Formula  System  Functional  Remark  ¹⁷O C_Q [MHz]  Asymmetry η_Q of the quadrupole coupling tensor
low-density amorphous structure of InGaZnO4 at 4.75 grams per cubic centimetre  O atom (bonded to 1 In and 2 Zn; 4.00 Å from the defect) at an O vacancy holding two H (charge +2; as one H on metal and a hydroxyl; the missing O was bonded to 2 In, 1 Ga and 1 Zn; nearest metals Ga at 1.9 Å, In at 2.2 Å, In at 2.6 Å, Zn at 2.6 Å and Zn at 3.5 Å)  r2SCAN meta-GGA  such values missed their lab check; a learned potential made the glass  4.95  0.82